ordered In₀.₅Al₀.₅N (space group R3m, #160) / DFT-LDA / hole conductivity effective mass (directional harmonic mean) 0.358 mₑ
T2-MgAl₂C₂, -0.8% biaxial strain in the (11-20) plane / SCAN / hole conductivity effective mass (directional harmonic mean) 0.601 mₑ
MgGeO₃ (magnesium metagermanate) (space group R3̄c, #167) / DFT (PBEsol) (remark: doubtful) / hole conductivity effective mass (directional harmonic mean) 1.037 mₑ
wurtzite magnesium selenide (space group P6₃mc, #186), +2% biaxial strain in the (0001) plane, other dimensions held / DFT (PBEsol) / hole conductivity effective mass (directional harmonic mean) 0.466 mₑ / E(ε) − E(0) 6.772 meV/atom / mean in-plane normal stress in the tension-positive convention 2.043 GPa
ordered Ga₀.₅Al₀.₅P (space group P4̄m2, #115) / DFT-LDA / hole conductivity effective mass (directional harmonic mean) 0.270 mₑ
MgZnO2 (space group P-4m2), +1.6% biaxial strain in the (100) plane, other dimensions held / DFT (PBEsol) / hole conductivity effective mass (directional harmonic mean) 0.779 mₑ / E(ε) − E(0) 4.523 meV/atom / mean in-plane normal stress in the tension-positive convention 4.518 GPa
MgO (space group Fm-3m), -3.6% biaxial strain in the (111) plane, other dimensions held / DFT (PBE) / hole conductivity effective mass (directional harmonic mean) 0.872 mₑ / E(ε) − E(0) 34.13 meV/atom / mean in-plane normal stress in the tension-positive convention -16.76 GPa
alpha-cesium hydrogen difluoride / r2SCAN meta-GGA / hole conductivity effective mass (directional harmonic mean) 2.745 mₑ